First-principles data

At the transition-state theory on rev-vdW-DF2//r2SCAN+rVV10 (no better than guessing on published processes) level, the initial uptake of WCl5 after the inhibitor (dimethylamino)trimethylsilane (100 Pa; a layer with a one-molecule gap in each cell wherever it stays) on clean W(110) surface versus an a-SiO2 surface with 4.1 OH groups per nm² (precursor pressure of 10 Pa) (remark: this method missed its lab check on sticking probabilities; first steps on ideal surfaces, not a film's selectivity; one patch of a glass that a learned potential made; the slab has a lower form; this approach missed its lab check on selectivity; uptake on W(110) may be too high) shows a log10 of the uptake rate ratio of W(110) to SiO2 at 250 °C of 5.6.